DFT results

At the HSE level, Mg2O6TiZr (space group P4/mmm) (remark: doubtful) shows a reciprocal of the direction-averaged inverse hole effective mass of 1.556 m0.
At the MACE-MPA-0 (machine-learned potential) level, CdMgS2 (space group P-3m1) shows an arithmetic mean of the Voigt and Reuss shear moduli of 22.24 GPa, a VRH-averaged elastic modulus E of 60.73 GPa, a C11 of 108.0 GPa, a C12 of 60.52 GPa, a C13 of 44.26 GPa and a C33 of 168.2 GPa.